Simulation summary

[r²SCAN+rVV10] Mg-Sc-Co compound MgScCo4 (#216): calculated VBM–CBM gap = 0.00 eV
[PET-MAD-S 1.6 (machine-learned potential)] ilmenite cadmium metastannate: cell volume per atom = 13.0 Å³/atom
[r²SCAN] beta-beryllium oxide: softest optical mode frequency at q = 0 (negative if unstable) = 186.8 cm⁻¹, Tr(κL)/3 at 300 K = 189.4 W/m-K, lattice thermal conductivity perpendicular to the c axis at 300 K = 147.4 W/m-K, phonon thermal conductivity along the c-axis at 300 K = 273.5 W/m-K, directionally averaged lattice thermal conductivity at 300 K without isotope scattering = 191.1 W/m-K; vs lab value: BeO (P63mc): thermal conductivity = 250 W/(m K) (substrate), thermal conductivity = 2.1 W/(cm K) (density 2.8 g/cm3); BeO (bromellite, P63mc): thermal conductivity = 370 W/(m K) (in the basal plane)
[HISS] Pd2Cu2Sn (I4mm): electronic density of states near the Fermi level (within about 0.2 eV) = 0.245 states/eV per atom
[r²SCANh] Mg3Ga2O6 (magnesium gallium oxide) (#160), -2.4% (0001) biaxial strain, out-of-plane dimension fixed: calculated smallest direct gap = 4.628 eV
[r²SCAN] K3NaAg2Te3 (potassium sodium silver telluride) (#38) (remark: doubtful: the cell and its end members may not have kept one structure): ΔH_mix relative to KNaTe (P-62m) and KAgTe (P-62m) = 3.828 meV per atom
[PET-OMat-S (machine-learned potential)] La3CuN (lanthanum copper nitride) (#123): cell volume per atom = 23.6 Å³/atom
[r²SCAN] Ba2Sr2Pd (P4/mmm): electrical resistivity at 300 K = 35.4 μΩ cm
[r²SCAN] YHfZr2 (Cmmm): cell volume per atom = 24.8 Å³/atom
[RS-DDH] CsAuCdSe2 (Cmme): calculated smallest direct gap = 3.484 eV
[r²SCAN] CsAgCdO2 (C2/m): electron effective mass m* = 0.32 m_e
[GAM] ordered In0.5Ga0.25Al0.25P (#156), under 2 GPa pressure (remark: without LO-TO splitting): ω_max(Γ) = 444 cm⁻¹
[vdW-DF2] V-Au compound VAu5 (#10), (001) biaxial strain, ε = +1.5%: calculated VBM–CBM gap = 0.00 eV
[HSE] Rb2AuCl (rubidium gold chloride) (#166): calculated smallest direct gap = 3.568 eV
[HSE] Hf2TaCN2 (#107), same cell size and shape as Hf2ZrCN2: electronic density of states near the Fermi level (within about 0.2 eV) = 0.244 states/eV per atom
[vdW-DF-cx] B4P2AsSb (#160): calculated VBM–CBM gap = 0.34 eV